r²SCAN+rVV10 gives C7H16NPSi in P21/m an average QTAIM atomic volume of N of 13.8 Å3, an average QTAIM atomic volume of H of 7.2 Å3, an average QTAIM atomic volume of Si of 4.3 Å3, an average QTAIM atomic volume of C of 12.4 Å3 and an average QTAIM atomic volume of P of 31.4 Å3. r²SCAN+rVV10 gives Ca2LaSb2 in P-3m1 a 450 nm reflectance of 30 %, a 550 nm reflectance of 37 %, a 633 nm reflectance of 31 % and a 650 nm reflectance of 30 %. r²SCAN+U predicts that CaCo(PO4)2 in C2/m has a plasma frequency ω_p of 1.03 eV, an rms electron group velocity at E_F of 1.37 ×10⁵ m/s, a ρ·λ of 71.8 ×10⁻¹⁶ Ω m², a lowest free-carrier plasma energy of 0.57 eV, a maximum plasma frequency of 1.23 eV and a product of bulk resistivity and mean free path (ρ_0λ) along the optimal axis of 54.9 ×10⁻¹⁶ Ω m². r2SCAN meta-GGA gives YMg2GaGe2 (yttrium magnesium gallium germanide) in Pmc2_1 a volume of 20.3 Å^3/atom. HSE06 hybrid DFT predicts that lithium dysprosium tetraphosphate in C2/c (remark: 4f levels left out) has a calculated smallest direct gap of 8.13 eV. r²SCAN shifted to the HSE06 gap gives Al2As2Cs2O7 in Imm2 a refractive index n_a at 589 nm of 1.73, an index of refraction for b-polarized light (589 nm) of 1.68 and a c-axis refractive index at 589 nm of 1.73. r2SCAN meta-GGA predicts that CsKZrCl6 (cesium potassium zirconium chloride) in P-31c has a r2SCAN E_g w/o SOC of 4.25 eV. r²SCAN+rVV10 gives C8H8BrClO in P2_1/c a volume of 11.1 Å^3/atom. r2SCAN meta-GGA gives LiNpF4 (lithium neptunium fluoride) in C2/c a magnetization M of 0.00 μB per atom. r2SCAN meta-GGA predicts that potassium nitrate phase IV has an average net Bader charge per K atom of 0.89 e, an average net Bader charge per N atom of 0.88 e and an average net Bader charge per O atom of -0.59 e. r2SCAN meta-GGA gives YbY2S4 (ytterbium yttrium sulfide) in I-42d a volume of 20.7 Å^3/atom. r2SCAN meta-GGA gives Bi6SnO12 (bismuth tin oxide) in R-3 a minimum Sn–O interatomic distance of 2.08 angstrom and a minimum Bi–O interatomic distance of 2.19 angstrom.